Simulation summary

crystal & case & functional & remark & adsorption energy (negative if bound) [eV] \\
\hline
HCOOH on the (101) surface of α-cristobalite SiO2 carrying 4.9 F atoms per nm² & undissociated, 0.61 molecules/nm² & HSE06-D3//r²SCAN+rVV10 & not checked against measurements & -0.41 \\